Crystal; Case; Theory; Remark; Result
amorphous In-Ga oxide (In:Ga = 1:1); O atom (bonded to 3 In and 1 Ga at 1.89 to 2.37 Å), defect-free, quenched sample 8; r²SCAN with semicore states; "such values missed their lab check; a learned potential made the glass"; ¹⁷O quadrupole coupling constant (C_Q) -2.31 MHz
amorphous In-Ga-Zn oxide (In:Ga:Zn = 2:1:3); "O atom (bonded to 1 In, 1 Ga and 1 Zn; to 1 In, 1 Ga and 2 Zn without the defect; 3.36 Å from the defect) at an O vacancy (charge +2; the missing O was bonded to 2 In and 1 Zn; nearest metals Zn at 2.3 Å, In at 2.3 Å, In at 2.8 Å, In at 3.1 Å and In at 3.2 Å)"; HSE06 on r²SCAN geometries; "such values missed their lab check; a learned potential made the glass"; ¹⁷O quadrupole coupling constant (C_Q) 4.90 MHz
amorphous In-Ga-Zn-O (In:Ga:Zn = 3:2:1); O atom (bonded to 1 In, 1 Ga and 1 Zn at 1.85 to 2.17 Å), quenched structure 4, no defects; LAK on r²SCAN geometries; "such values missed their lab check; a learned potential made the glass"; ¹⁷O quadrupole coupling constant (C_Q) 5.23 MHz
amorphous In-Zn oxide (In:Zn = 1:5); "O atom (bonded to 1 In and 3 Zn; 3.81 Å from the defect) at interstitial H (charge +1; as a hydroxyl; nearest metals In at 2.5 Å, Zn at 2.5 Å, Zn at 2.6 Å, Zn at 2.8 Å and Zn at 2.8 Å)"; HSE06 on r²SCAN geometries; "such values missed their lab check; a learned potential made the glass; includes a lasting rearrangement of the glass"; ¹⁷O quadrupole coupling constant (C_Q) 1.96 MHz
amorphous In-Ga-Zn-O (In:Ga:Zn = 1:3:6); O atom (bonded to 1 In, 1 Ga and 1 Zn at 1.83 to 2.06 Å), quenched structure 5, no defects; r²SCAN with semicore states; "such values missed their lab check; a learned potential made the glass"; ¹⁷O quadrupole coupling constant (C_Q) 3.39 MHz
amorphous In-Ga-Zn oxide (In:Ga:Zn = 2:3:1); "O atom (bonded to 2 Ga and 1 Zn; 2.02 Å from the defect) at interstitial H (charge +1; as a hydroxyl; nearest metals Ga at 2.6 Å, In at 2.7 Å, In at 2.7 Å, Zn at 3.2 Å and Ga at 3.2 Å)"; LAK on r²SCAN geometries; "such values missed their lab check; a learned potential made the glass; includes a lasting rearrangement of the glass"; ¹⁷O quadrupole coupling constant (C_Q) 3.54 MHz
amorphous ternary oxide containing indium and zinc in a mole ratio of 1 to 2; O atom (bonded to 4 Zn at 1.93 to 2.00 Å), quenched structure 6, no defects; r²SCAN with semicore states; "such values missed their lab check; a learned potential made the glass"; ¹⁷O quadrupole coupling constant (C_Q) 2.43 MHz
amorphous ternary oxide containing gallium and zinc in a mole ratio of 2 to 1; "O atom (of a hydroxyl; neighbours Ga at 1.87 Å (which has 4 O), Ga at 2.03 Å (5 O); H at 0.971 Å; 0.97 Å from the defect) at interstitial H (charge -1; as a hydroxyl; nearest metals Ga at 2.4 Å, Ga at 2.6 Å, Ga at 2.8 Å, Ga at 2.9 Å and Ga at 3.1 Å)"; LAK on r²SCAN geometries; "such values missed their lab check; a learned potential made the glass; metals trap two of the electrons"; "¹⁷O quadrupole coupling constant (C_Q) -6.71 MHz; EFG asymmetry parameter η 0.75"
amorphous Ga-Zn oxide (Ga:Zn = 5:1); "O atom (neighbours Ga at 1.80 Å (which has 4 O), Ga at 1.84 Å (3 O); 2.34 Å from the defect) at an O vacancy (charge 0; the missing O was bonded to 3 Ga; nearest metals Ga at 1.2 Å, Ga at 1.7 Å, Ga at 2.6 Å, Ga at 3.1 Å and Ga at 3.1 Å)"; r²SCAN; "such values missed their lab check; a learned potential made the glass; includes a lasting rearrangement of the glass"; "¹⁷O quadrupole coupling constant (C_Q) 5.35 MHz; EFG asymmetry parameter η 0.77"
amorphous In-Ga oxide (In:Ga = 1:2); "O atom (bonded to 1 In and 2 Ga; to 2 In and 2 Ga without the defect; 3.26 Å from the defect) at interstitial H (charge -1; as a hydroxyl; nearest metals Ga at 2.5 Å, In at 2.6 Å, Ga at 2.8 Å, In at 2.9 Å and Ga at 2.9 Å)"; LAK on r²SCAN geometries; "such values missed their lab check; a learned potential made the glass; metals trap two of the electrons, and in HSE06 such forms are almost never as stable as charge +1; includes a lasting rearrangement of the glass"; ¹⁷O quadrupole coupling constant (C_Q) 3.91 MHz
amorphous ternary oxide containing gallium and zinc in a mole ratio of 1 to 2; "O atom (bonded to 1 Ga and 3 Zn; 2.92 Å from the defect) at an O vacancy holding one H (charge -1; as H on metal; the missing O was bonded to 2 Ga and 1 Zn; nearest metals Zn at 1.8 Å, Ga at 1.9 Å, Ga at 2.1 Å, Zn at 2.7 Å and Ga at 3.4 Å)"; r²SCAN; "such values missed their lab check; a learned potential made the glass; metals trap two of the electrons, and in HSE06 such forms are almost never as stable as charge +1"; "¹⁷O quadrupole coupling constant (C_Q) -1.53 MHz; EFG asymmetry parameter η 0.66"
amorphous In-Ga-Zn-O (In:Ga:Zn = 1:4:1); "O atom (bonded to 1 In and 2 Ga; 3.42 Å from the defect) at an O vacancy (charge 0; the missing O was bonded to 1 In, 2 Ga and 1 Zn; nearest metals Ga at 1.5 Å, Zn at 1.7 Å, Ga at 2.3 Å, In at 2.3 Å and Ga at 3.5 Å)"; r²SCAN; "such values missed their lab check; a learned potential made the glass"; "¹⁷O quadrupole coupling constant (C_Q) 5.16 MHz; EFG asymmetry parameter η 0.64"
amorphous ternary oxide containing indium and gallium in a mole ratio of 2 to 1; O atom (bonded to 2 In and 1 Ga at 1.81 to 2.12 Å), quenched structure 7, no defects; r²SCAN with semicore states; "such values missed their lab check; a learned potential made the glass"; ¹⁷O quadrupole coupling constant (C_Q) 5.38 MHz
amorphous form of Ga2O3; O atom (bonded to 3 Ga at 1.83 to 1.89 Å), quenched structure 7, no defects; LAK on r²SCAN geometries; "such values missed their lab check; a learned potential made the glass"; ¹⁷O quadrupole coupling constant (C_Q) 4.65 MHz
amorphous In-Ga-Zn-O (In:Ga:Zn = 5:1:6); O atom (bonded to 2 In and 1 Zn at 1.94 to 2.13 Å), quenched structure 7, no defects; r²SCAN with semicore states; "such values missed their lab check; a learned potential made the glass"; ¹⁷O quadrupole coupling constant (C_Q) 4.50 MHz
amorphous In-Ga-Zn-O (In:Ga:Zn = 5:1:3); O atom (bonded to 1 In and 2 Ga at 1.86 to 2.17 Å), quenched structure 6, no defects; r²SCAN with semicore states; "such values missed their lab check; a learned potential made the glass"; ¹⁷O quadrupole coupling constant (C_Q) 6.23 MHz